| formula | theory | remark | adsorption energy from the free atom (negative if bound) [eV] |
|---|---|---|---|
| isolated Cu adatom on Cu(100) with 0.25 ML of Ag substituted into the surface layer | DFT-PBEsol | the same calculation in r2SCAN+rVV10 missed its lab check on metal adatoms; the added element's arrangement is assumed | -3.230 |